First-principles data

gas-phase reaction Li(NEt2) → Li + NEt2; a collision-limit estimate on PBE0-D3(BJ) (remark: not checked against measurements); log₁₀ of the upper-bound high-pressure-limit rate coefficient in s⁻¹ at 200 °C -8.8; log₁₀ of the upper-bound high-pressure-limit rate coefficient in s⁻¹ at 300 °C -4.4; log₁₀ of the upper-bound high-pressure-limit rate coefficient in s⁻¹ at 400 °C -1.3
HfO2 (Pca2₁) doped with Ti at 12.5% of the cation sublattice, coherently strained (111) film, 0% biaxial, disorder represented by one Hf28Ti4O64 quasirandom cell, single ferroelectric domain, 1-axis long, 3-axis parallel to the fluorite-referenced polarization; r2SCAN+rVV10; e33^clamped-ion 0.65 C/m2; internal-strain contribution to the piezoelectric constant e33 -2.53 C/m2; clamped-ion elastic constant C33 456 GPa
adsorbate-free Cu(111), surface Cu atom (bonded to 9 Cu, and to S of the adsorbate; 0.1 Å above the adsorbate-free surface's top heavy atom) beside intact adsorbed EtSH, adsorbed at an areal density of 1.14/nm²; r2SCAN+rVV10; shortest Cu–Cu bond length 2.54 angstrom; d_max(Cu–Cu) 2.58 angstrom; substrate–adsorbate bond distance d(Cu–S) 2.32 angstrom
Ce-substituted ZrO2 with the tetragonal P42/nmc structure and an Ce cation fraction of 18.8%, zero stress, one Zr26Ce6O64 special quasirandom structure (SQS); r2SCAN+rVV10; shortest cell edge in the pseudocubic setting 5.149 angstrom; intermediate pseudocubic lattice parameter 5.151 angstrom; maximum pseudocubic lattice parameter 5.246 angstrom
amorphous oxide with a metal composition of In:Ga:Zn = 1:1:2, H atom (of a hydroxyl; nearest O at 0.969 and 2.32 Å; its O has Ga at 2.04 Å (which has 5 O), Zn at 2.12 Å (4 O), Zn at 2.16 Å (4 O)) at interstitial H (charge -1; as a hydroxyl; nearest metals Ga at 2.3 Å, Zn at 2.4 Å, Zn at 2.5 Å, Zn at 2.5 Å and In at 3.1 Å); LAK on r2SCAN geometries (remark: such values missed their lab check, which had only other elements; a learned potential made the glass; it may ionize in a larger cell; metals trap two of the electrons, and in HSE06 such forms are almost never as stable as charge +1); nuclear quadrupole coupling constant C_Q of ²H 0.296 MHz; EFG tensor asymmetry 0.02
gas-phase dissociation CH2=CMeCOOMe → CH3C(CH2)CO2 + CH3, parent molecule: methyl methacrylate; ωB97M-V//ωB97X-D3(BJ) (remark: not checked against measurements); bond dissociation energy at 0 K 3.76 eV
cubic indium sesquioxide, Sc substitutional on In (ScIn), at the In site with 6 O neighbors (average distance 2.19 Å), spin moment 1 μB in the +1 charge state and 0 μB in the 0 charge state; HISS (remark: the host also self-traps holes; from an extrapolated curve; such barriers missed their lab check, and real ones can be far lower); classical barrier for hole capture at charge state 0 (configuration-coordinate diagram) 0.07 eV; Marcus hole-capture barrier, q = 0 0.08 eV
GaN (gallium(III) nitride) (P63mc), Ga-site B at a full basal ⟨a⟩ screw dislocation, Burgers vector 1/3⟨11-20⟩, line along ⟨11-20⟩, core structure: shuffle set, in the middle of a six-membered ring, one defect per 12.7 Å of line; r2SCAN meta-GGA (remark: this method missed its lab check in Si); dislocation binding energy for a Fermi level 0.16 eV above the valence band maximum, positive if attractive 1.96 eV; dislocation binding energy for a Fermi level 2.15 eV above the valence band maximum, positive if attractive 1.39 eV